Calculated properties

Crystal	System	Functional	Remark	Result
thermal ALD of TaSi2 on Si-terminated TaSi2(10-12) from Ta((CH3)3CN)(N(CH3)2)3, then SiCl4, then H2	doses: 10 Pa for 2 s then 100 Pa for 10 s then 100 Pa for 10 s, with 5 s purges	a mean-field microkinetic model on rev-vdW-DF2 (worse than guessing on published processes)	this model missed its lab check; growth from the precursor alone may be false; the model has no sink for the precursor's carbon, so any that stays limits growth; saturation is unsure, as dense layers rebuild the surface; no growth of TaSi2, with solid Si3N4 favoured; that may be false, as this functional puts deposition too far uphill; not yet steady	net growth per cycle (GPC) of Si at 300 °C 0.016 atoms/nm²; net growth per cycle (GPC) of Ta at 300 °C 0.0080 atoms/nm²; net growth per cycle (GPC) of Si at 400 °C 0.042 atoms/nm²; net growth per cycle (GPC) of Ta at 400 °C 0.021 atoms/nm²
thermally activated atomic layer deposition of TiSi2 on (111)-oriented, silicon-terminated C54-TiSi2 via consecutive Ti(C6H6)2, SiHCl3 and H2 exposures	doses: 10 Pa for 2 s then 100 Pa for 10 s then 100 Pa for 10 s, with 5 s purges	a mean-field microkinetic model on r²SCAN+rVV10//rev-vdW-DF2 (worse than guessing on published processes)	this model missed its lab check; the model has no sink for the precursor's carbon, so any that stays limits growth; saturation is unsure, as dense layers rebuild the surface; no growth of TiSi2, with solid SiC favoured; that may be false, as this functional puts deposition too far uphill; not yet steady	net growth per cycle (GPC) of Si at 200 °C 0.027 atoms/nm²; net growth per cycle (GPC) of Ti at 200 °C 0.011 atoms/nm²
thermally activated (plasma-free) ALD of WSi2 on tetragonal WSi2(112) with Si termination, exposures in the order WCl6, SiH4, H2	doses: 10 Pa for 2 s then 100 Pa for 10 s then 100 Pa for 10 s, with 5 s purges	a mean-field microkinetic model on r²SCAN+rVV10//rev-vdW-DF2 (worse than guessing on published processes)	this model missed its lab check; some by-products' volatility is assumed; saturation is unsure, as dense layers rebuild the surface; no growth of WSi2, with solid WCl2 favoured; that may be false, as this functional puts deposition too far uphill; not yet steady	net growth per cycle (GPC) of Si at 100 °C -0.13 atoms/nm²; net growth per cycle (GPC) of W at 100 °C 0.00 atoms/nm²
thermal TiSi ALD (TiBr4 → Si3H8) on the Si-terminated (210) face of TiSi (axis convention b < c < a)	doses: 10 Pa for 2 s then 100 Pa for 10 s, with 5 s purges	a mean-field microkinetic model on r²SCAN+rVV10//rev-vdW-DF2 (worse than guessing on published processes)	this model missed its lab check; no growth of TiSi; that may be false, as this functional puts deposition too far uphill	net growth per cycle (GPC) of Si at 100 °C 0.00 atoms/nm²; net growth per cycle (GPC) of Ti at 100 °C 0.00 atoms/nm²; net growth per cycle (GPC) of Si at 200 °C 0.00 atoms/nm²; net growth per cycle (GPC) of Ti at 200 °C 0.00 atoms/nm²; net growth per cycle (GPC) of Si at 300 °C 0.00 atoms/nm²; net growth per cycle (GPC) of Ti at 300 °C 0.00 atoms/nm²